Calculated properties

Compound  Symmetry  System  Method  Remark  Formation energy per atom [eV atom⁻¹]
orthorhombic VPd$_{6}$Cu$_{5}$  Cmmm, #65  -  r²SCAN  -  -0.17
CdI2  P-3m1  sheet, 1 layer  mBEEF  doubtful: it includes the strain energy of another functional's geometry  -0.73
ScSe  P63/mmc  -  PET-MAD-S 1.6 (machine-learned potential)  -  -1.82
orthorhombic Ti$_{5}$Si$_{2}$N$_{3}$  Immm, #71  -  GGA-PBEsol  -  -1.26
monoclinic HgSnS  P2$_{1}$/m, #11  -  GGA-PBEsol  -  -0.26
orthorhombic TaNb$_{2}$Ru$_{5}$  Pbam, #55  -  DFT-LDA  doubtful: it includes the strain energy of another functional's geometry  -0.25
tetragonal Ga$_{2}$Al$_{3}$N$_{4}$P  I$\bar{4}$m2, #119  -  SevenNet-l3i5 (machine-learned potential)  doubtful: it relaxed to a cell whose proportions differ from the given one's by over 8%  -0.89
monoclinic Hf$_{2}$Zr$_{2}$Zn$_{2}$In$_{5}$  Pm, #6  -  HSE  -  -0.31
Pd5BiSe2  I4/mmm  sheet, 1 layer  r2SCAN-L  doubtful: it includes the strain energy of another functional's geometry  -0.22
monoclinic ordered In$_{0.5}$Ga$_{0.5}$Al$_{2}$NP$_{2}$  Cm, #8  -  HSE  -  -0.63
orthorhombic MnCo$_{3}$Ru$_{2}$  Amm2, #38  -  SevenNet-l3i5 (machine-learned potential)  -  0.12
trigonal Fe$_{7}$GaAl$_{4}$  P$\bar{3}$m1, #164  -  PET-OMat-S (machine-learned potential)  -  -0.23
RbMn5S8  C2/m  -  r²SCAN  doubtful: it includes the strain energy of another functional's geometry  -0.83
tetragonal MnFePtNi$_{3}$  P4mm, #99  -  GGA-PBEsol  -  0.00
Sc6C2Bi3  I4/mmm  -  r2SCAN+SOC  doubtful: it includes the strain energy of another functional's geometry  -0.79
triclinic CuAg$_{3}$Ge$_{2}$S$_{6}$  P1, #1  -  r²SCAN  -  -0.33
trigonal CoNiW$_{2}$P$_{4}$  P$\bar{3}$m1, #164  -  GGA-PBEsol  -  -0.61
monoclinic PtAuAg$_{2}$  C2/m, #12  -  r²SCAN  -  -0.05
tetragonal ordered SrMg$_{0.25}$Zn$_{0.75}$  I4/mmm, #139  -  MS-B86bl  doubtful: it includes the strain energy of another functional's geometry  -0.07
tetragonal Y$_{2}$InSn$_{2}$  P4/mbm, #127  -  PET-OMat-S (machine-learned potential)  -  -0.59
monoclinic Na$_{6}$H$_{2}$ClF$_{3}$  Cm, #8  -  SevenNet-l3i5 (machine-learned potential)  -  -1.69
rhombohedral Sr$_{4}$Pt$_{2}$Au  R$\bar{3}$m, #166  -  r²SCAN  -  -0.76
tetragonal Nb$_{4}$WSi$_{3}$  I4/mcm, #140  -  GGA-PBEsol  -  -0.66
cubic RbNa$_{2}$Bi  Fm$\bar{3}$m, #225  -  r²SCAN  -  -0.50
monoclinic ordered Al$_{0.375}$Ga$_{0.625}$P$_{0.25}$Sb$_{0.75}$  Pm, #6  -  DFT-LDA  doubtful: it includes the strain energy of another functional's geometry  -0.16
orthorhombic ordered K$_{2}$Na$_{0.25}$Li$_{0.75}$P  Imm2, #44  -  DFT-LDA  doubtful: it includes the strain energy of another functional's geometry  -0.43
hexagonal SrPdSn  P$\bar{6}$2m, #189  -  GGA-PBEsol  -  -0.75
monoclinic ordered AgAl$_{0.5}$Ga$_{0.5}$Se$_{2}$  Pc, #7  -  r2SCAN+SOC  doubtful: it includes the strain energy of another functional's geometry  -0.63
orthorhombic ordered InP$_{0.4}$Sb$_{0.6}$  Immm, #71  -  SevenNet-l3i5 (machine-learned potential)  -  0.00
perovskite cadmium hafnate  -  -  SevenNet-0 (machine-learned potential)  -  -2.56
Ti5VIr6  Immm  -  MS1  doubtful: it includes the strain energy of another functional's geometry  -0.89
monoclinic BiSb$_{5}$Se$_{6}$Te$_{3}$  Cm, #8  isolated sheet, thickness 1 layer  HSE06+D3(BJ)  doubtful: it includes the strain energy of another functional's geometry  -0.10